revPBE predicts that the (11-20) surface of WP in P-6m2 (9.6 Å thick) (remark: doubtful: it includes the strain energy of another functional's geometry) has an E_surf of 2.3 J m-2. MACE-MPA-0+D3(BJ) (machine-learned potential) gives Cl substituting for Se in WSSe in P-3m1 (1 in 8) a substitutional energy of 0.1 eV. DFT (LDA) predicts that the neutral Zr vacancy in ordered Hf1.5Zr0.5CN in Pm (32-atom supercell, elemental reference states) (remark: doubtful: it includes the strain energy of another functional's geometry) has a formation enthalpy of 6.2 eV. DFT-PBE predicts that a two-dimensional structure of C has a work function φ of 4.3 eV. DFT-PBE predicts that TiSnSr2O6 in Fm-3m (remark: doubtful) has an electron effective mass of 0.83 m0. DFT-PBE predicts that the (11-20) surface of MnSb in P63/mmc (4.0 Å film) has a work function φ of 4.4 eV. DFT (r2SCAN) gives a neutral O interstitial in MgCN2 in R-3m (32-atom cell) a maximum host-atom displacement Δr_max of 1.121 Å. HSE06@PBE gives the (001) surface of rock-salt MgS (15.7 Å thick) a calculated band gap Eg of 3.8 eV. DFT-PBE gives a (110) thin film of HgNi2Si (film thickness ~8 Å, plane indexed on the ordered lattice, In replacing the outermost Hg atoms) a work function φ of 4.5 eV. DFT-PBEsol gives Cd substituting for Ag in Ag2Pt3 in C2/m (8.33% Cd doping) a mean density of states in a window of roughly ±0.4 eV centred on EF of 0.847 states/eV per atom. DFT (LDA) predicts that the (001) surface of B20 AlPt (4.9 Å thick) (remark: doubtful: it includes the strain energy of another functional's geometry) has an E_surf of 1.7 J m-2. DFT-PBEsol predicts that CsGeCl3 in P21/m has an electron effective mass of 1.29 m0.